First-principles data

(11-20) rhombohedral CoFe surface (R-3m), 5.1 Å thick layer by PBE => mean density of states in a window of roughly ±0.2 eV centred on EF 1.177 states/eV per atom, spin polarization near EF -69.29 %, maximum local spin moment 2.928 μB
rhombohedral Co3NiSi4 (R3), neutral point defect V_Ni, 32-atom supercell, referenced to the pure elements by PBEsol => E_f 1.28 eV
Pt4TeS3Se4, freestanding sheet by PBEsol (remark: doubtful: the cell and its end members may not have kept one structure) => mixing energy relative to isostructural PtSSe and PtTeSe sheets -5.135 meV per atom
(110) thortveitite-type Cd2As2O7 surface (C2/m), 11.1 Å thick layer by PBE => CBM depth below vacuum 5.40 eV